Compound & Space group & Theory & Result \\
\hline
TaTiN2 & P-62m & DFT-PBEsol & elastic stiffness coefficient c$_{33}$ 810.6 GPa; elastic stiffness coefficient c$_{44}$ 180.7 GPa; ν$_{VRH}$ 0.237; polycrystalline longitudinal elastic wave velocity v$_l$ 7.461 km/s; S-wave velocity of the polycrystalline material 4.379 km/s; θ$_D$ from the mean sound velocity 669.3 K \\
TiNbSe$_4$ & #164 & HSE06+D3(BJ) & elastic stiffness coefficient c$_{33}$ 76.45 GPa; elastic stiffness coefficient c$_{44}$ 31.22 GPa; ν$_{VRH}$ 0.193 \\
Cs$_2$CaCl$_2$I$_2$ & #139 & DFT-PBEsol & elastic stiffness coefficient c$_{33}$ 26.56 GPa; elastic stiffness coefficient c$_{44}$ 2.77 GPa; ν$_{VRH}$ 0.306; polycrystalline longitudinal elastic wave velocity v$_l$ 2.589 km/s; S-wave velocity of the polycrystalline material 1.368 km/s; θ$_D$ from the mean sound velocity 133.9 K \\
Ti$_3$Mo$_3$PtAl & #146 & DFT-PBEsol & elastic stiffness coefficient c$_{33}$ 309.7 GPa; elastic stiffness coefficient c$_{44}$ 112.4 GPa; ν$_{VRH}$ 0.291; polycrystalline longitudinal elastic wave velocity v$_l$ 6.110 km/s; S-wave velocity of the polycrystalline material 3.317 km/s; θ$_D$ from the mean sound velocity 444.3 K \\
Pd$_2$AuAl$_3$ & #123 & DFT-PBEsol & elastic stiffness coefficient c$_{33}$ 184.9 GPa; elastic stiffness coefficient c$_{44}$ 73.12 GPa; ħω_p (directional average) 7.591 eV; Drude plasma frequency for light polarized in the basal plane 7.792 eV; ħω_p,c 7.175 eV; product of resistivity and electron mean free path, averaged over directions 9.752 10⁻¹⁶ Ω m² \\
Ti$_4$S$_5$Te$_3$ & #156 & rVV10 & elastic stiffness coefficient c$_{33}$ 43.76 GPa; elastic stiffness coefficient c$_{44}$ 6.07 GPa; ν$_{VRH}$ 0.303 \\
Sr$_2$PtCuAs$_2$ & #187 & hybrid DFT (HSE06) & elastic stiffness coefficient c$_{33}$ 94.99 GPa; elastic stiffness coefficient c$_{44}$ 31.92 GPa; ν$_{VRH}$ 0.269; polycrystalline longitudinal elastic wave velocity v$_l$ 4.153 km/s; S-wave velocity of the polycrystalline material 2.335 km/s; θ$_D$ from the mean sound velocity 271.1 K \\
Be$_4$SiGe & #166 & DFT-PBEsol & elastic stiffness coefficient c$_{33}$ 196.2 GPa; elastic stiffness coefficient c$_{44}$ 43.42 GPa; ν$_{VRH}$ 0.288; polycrystalline longitudinal elastic wave velocity v$_l$ 7.355 km/s; S-wave velocity of the polycrystalline material 4.010 km/s; θ$_D$ from the mean sound velocity 575.1 K \\
Cu$_2$TeCl$_6$ & #148 & DFT (LDA) & elastic stiffness coefficient c$_{33}$ 30.45 GPa; elastic stiffness coefficient c$_{44}$ 6.20 GPa; ν$_{VRH}$ 0.330 \\
Ba2PtZnN & P4/mmm & DFT-PBEsol & elastic stiffness coefficient c$_{33}$ 254.8 GPa; elastic stiffness coefficient c$_{44}$ 22.20 GPa; ν$_{VRH}$ 0.302; polycrystalline longitudinal elastic wave velocity v$_l$ 3.630 km/s; S-wave velocity of the polycrystalline material 1.932 km/s; θ$_D$ from the mean sound velocity 220.1 K \\
SnTl$_2$Se$_2$O$_8$ & #166 & DFT-PBEsol & elastic stiffness coefficient c$_{33}$ 48.20 GPa; elastic stiffness coefficient c$_{44}$ 10.55 GPa; ν$_{VRH}$ 0.364; polycrystalline longitudinal elastic wave velocity v$_l$ 2.757 km/s; S-wave velocity of the polycrystalline material 1.275 km/s; θ$_D$ from the mean sound velocity 169.5 K \\
Sr$_2$PdCuAs$_2$ & #187 & hybrid DFT (HSE06) & elastic stiffness coefficient c$_{33}$ 92.72 GPa; elastic stiffness coefficient c$_{44}$ 31.91 GPa; ν$_{VRH}$ 0.262; polycrystalline longitudinal elastic wave velocity v$_l$ 4.383 km/s; S-wave velocity of the polycrystalline material 2.489 km/s; θ$_D$ from the mean sound velocity 288.9 K \\
MgTiSe$_3$ & #148 & DFT-PBEsol & elastic stiffness coefficient c$_{33}$ 99.81 GPa; elastic stiffness coefficient c$_{44}$ 26.71 GPa; ν$_{VRH}$ 0.314; polycrystalline longitudinal elastic wave velocity v$_l$ 4.614 km/s; S-wave velocity of the polycrystalline material 2.401 km/s; θ$_D$ from the mean sound velocity 287.0 K \\
Ba$_3$Hf$_2$SnO$_9$ & #164 & DFT-PBEsol & elastic stiffness coefficient c$_{33}$ 287.8 GPa; elastic stiffness coefficient c$_{44}$ 106.5 GPa; ν$_{VRH}$ 0.246; polycrystalline longitudinal elastic wave velocity v$_l$ 6.098 km/s; S-wave velocity of the polycrystalline material 3.541 km/s; θ$_D$ from the mean sound velocity 482.8 K \\
Nb$_4$ZnGaC$_2$ & #187 & DFT-PBEsol & elastic stiffness coefficient c$_{33}$ 270.9 GPa; elastic stiffness coefficient c$_{44}$ 115.1 GPa; ν$_{VRH}$ 0.249; polycrystalline longitudinal elastic wave velocity v$_l$ 6.484 km/s; S-wave velocity of the polycrystalline material 3.750 km/s; θ$_D$ from the mean sound velocity 511.2 K \\
LaRuRhAs$_2$ & #119 & DFT-PBEsol & elastic stiffness coefficient c$_{33}$ 108.1 GPa; elastic stiffness coefficient c$_{44}$ 35.26 GPa; ħω_p (directional average) 3.608 eV; Drude plasma frequency for light polarized in the basal plane 3.395 eV; ħω_p,c 4.002 eV; product of resistivity and electron mean free path, averaged over directions 17.86 10⁻¹⁶ Ω m² \\
HfTaNb2Ge2 & I4mm & DFT-PBEsol & elastic stiffness coefficient c$_{33}$ 347.8 GPa; elastic stiffness coefficient c$_{44}$ 53.32 GPa; ν$_{VRH}$ 0.344 \\
La$_2$YScO$_6$ & #187 & DFT-PBEsol & elastic stiffness coefficient c$_{33}$ 333.4 GPa; elastic stiffness coefficient c$_{44}$ 25.98 GPa; maximum zone-centre phonon frequency ω$_{max}$ of the modelled cell 639.5 1/cm; ΔE$_{mix}$ vs. P$\bar{6}$m2 LaYO$_3$ and P$\bar{6}$m2 LaScO$_3$ 16.08 meV per atom; ν$_{VRH}$ 0.350; polycrystalline longitudinal elastic wave velocity v$_l$ 6.035 km/s \\
Hf$_2$ZrRh & #123 & DFT-PBEsol & elastic stiffness coefficient c$_{33}$ 177.4 GPa; elastic stiffness coefficient c$_{44}$ 74.05 GPa; ν$_{VRH}$ 0.325; polycrystalline longitudinal elastic wave velocity v$_l$ 4.175 km/s; S-wave velocity of the polycrystalline material 2.125 km/s; θ$_D$ from the mean sound velocity 265.1 K \\
RbKSeS & P3m1 & DFT-PBEsol & elastic stiffness coefficient c$_{33}$ 22.12 GPa; elastic stiffness coefficient c$_{44}$ 9.81 GPa; ν$_{VRH}$ 0.265; polycrystalline longitudinal elastic wave velocity v$_l$ 3.168 km/s; S-wave velocity of the polycrystalline material 1.791 km/s; θ$_D$ from the mean sound velocity 184.0 K \\
SrMg$_2$Cu$_2$ & #139 & DFT-PBEsol & elastic stiffness coefficient c$_{33}$ 72.94 GPa; elastic stiffness coefficient c$_{44}$ 21.92 GPa; ν$_{VRH}$ 0.322; polycrystalline longitudinal elastic wave velocity v$_l$ 4.218 km/s; S-wave velocity of the polycrystalline material 2.162 km/s; θ$_D$ from the mean sound velocity 259.4 K \\
WAg$_5$ & #155 & hybrid DFT (HSE06) & elastic stiffness coefficient c$_{33}$ 187.9 GPa; elastic stiffness coefficient c$_{44}$ 18.46 GPa; ν$_{VRH}$ 0.373; polycrystalline longitudinal elastic wave velocity v$_l$ 3.833 km/s; S-wave velocity of the polycrystalline material 1.724 km/s; θ$_D$ from the mean sound velocity 225.0 K \\
GaGeSb & P-3m1 & DFT-PBEsol & elastic stiffness coefficient c$_{33}$ 108.9 GPa; elastic stiffness coefficient c$_{44}$ 29.25 GPa; ν$_{VRH}$ 0.259; theoretical Vickers hardness (H$_v$, empirical model) 4.706 GPa; polycrystalline longitudinal elastic wave velocity v$_l$ 4.191 km/s; S-wave velocity of the polycrystalline material 2.389 km/s \\
NaZn$_2$GaO$_4$ & #121 & WC & elastic stiffness coefficient c$_{33}$ 97.23 GPa; elastic stiffness coefficient c$_{44}$ 62.54 GPa; maximum zone-centre phonon frequency ω$_{max}$ of the modelled cell 626.6 1/cm; ν$_{VRH}$ 0.377; polycrystalline longitudinal elastic wave velocity v$_l$ 5.387 km/s; S-wave velocity of the polycrystalline material 2.392 km/s \\
Sc$_4$ZrCu & #123 & DFT-PBEsol & elastic stiffness coefficient c$_{33}$ 102.3 GPa; elastic stiffness coefficient c$_{44}$ 47.67 GPa; ħω_p (directional average) 3.002 eV; Drude plasma frequency for light polarized in the basal plane 3.305 eV; ħω_p,c 2.279 eV; product of resistivity and electron mean free path, averaged over directions 14.02 10⁻¹⁶ Ω m² \\
LaMg$_4$Ge$_3$ & #123 & DFT-PBEsol & elastic stiffness coefficient c$_{33}$ 94.46 GPa; elastic stiffness coefficient c$_{44}$ 24.45 GPa; ν$_{VRH}$ 0.274; polycrystalline longitudinal elastic wave velocity v$_l$ 4.842 km/s; S-wave velocity of the polycrystalline material 2.700 km/s; θ$_D$ from the mean sound velocity 321.2 K \\
Ir$_2$Cd$_3$ & #164 & DFT-PBEsol & elastic stiffness coefficient c$_{33}$ 290.5 GPa; elastic stiffness coefficient c$_{44}$ 29.43 GPa; ν$_{VRH}$ 0.386; polycrystalline longitudinal elastic wave velocity v$_l$ 3.738 km/s; S-wave velocity of the polycrystalline material 1.612 km/s; θ$_D$ from the mean sound velocity 203.6 K \\
Mg3AuAl3Si2 & P-62m & DFT-PBEsol & elastic stiffness coefficient c$_{33}$ 151.0 GPa; elastic stiffness coefficient c$_{44}$ 41.01 GPa; ν$_{VRH}$ 0.268; polycrystalline longitudinal elastic wave velocity v$_l$ 5.857 km/s; S-wave velocity of the polycrystalline material 3.296 km/s; θ$_D$ from the mean sound velocity 420.6 K \\
NiRh2Zn3 & P4/mmm & DFT-PBEsol & elastic stiffness coefficient c$_{33}$ 258.0 GPa; elastic stiffness coefficient c$_{44}$ 114.6 GPa; ħω_p (directional average) 5.476 eV; Drude plasma frequency for light polarized in the basal plane 5.808 eV; ħω_p,c 4.744 eV; product of resistivity and electron mean free path, averaged over directions 10.06 10⁻¹⁶ Ω m² \\
BaCaZn$_2$Ga$_2$ & #164 & DFT-PBEsol & elastic stiffness coefficient c$_{33}$ 75.27 GPa; elastic stiffness coefficient c$_{44}$ 23.24 GPa; ħω_p (directional average) 3.592 eV; Drude plasma frequency for light polarized in the basal plane 3.672 eV; ħω_p,c 3.426 eV; product of resistivity and electron mean free path, averaged over directions 21.50 10⁻¹⁶ Ω m² \\
HfZrC$_2$ & #123 & DFT-PBEsol & elastic stiffness coefficient c$_{33}$ 524.9 GPa; elastic stiffness coefficient c$_{44}$ 164.2 GPa; ν$_{VRH}$ 0.205; polycrystalline longitudinal elastic wave velocity v$_l$ 7.049 km/s; S-wave velocity of the polycrystalline material 4.293 km/s; θ$_D$ from the mean sound velocity 608.7 K \\
CaPd2AgZn2 & P-3m1 & HSE03 & elastic stiffness coefficient c$_{33}$ 67.38 GPa; elastic stiffness coefficient c$_{44}$ 22.90 GPa; ν$_{VRH}$ 0.337; polycrystalline longitudinal elastic wave velocity v$_l$ 3.680 km/s; S-wave velocity of the polycrystalline material 1.826 km/s; θ$_D$ from the mean sound velocity 230.2 K \\